We ran PBE+D3(BJ) on In2SbAs [P1] (remark: doubtful: it includes the strain energy of another functional's geometry) and found that its formation enthalpy is -0.1 eV atom⁻¹.
We ran revPBE on CuAu-ordered CuInTe2 [P-4m2] and found that its formation enthalpy is -0.3 eV atom⁻¹. In experiments on CuInTe2 (I-42d), the formation enthalpy is -107.1 kJ/mol, or -0.2775 eV/atom.
When Sn3Zn2S5 [I4/mmm] is calculated with PBEsol, the formation enthalpy is -0.4 eV atom⁻¹.
We ran PET-OMat-S (machine-learned potential) on Ti3CN2 [C2/m] and found that its formation enthalpy is -1.5 eV atom⁻¹.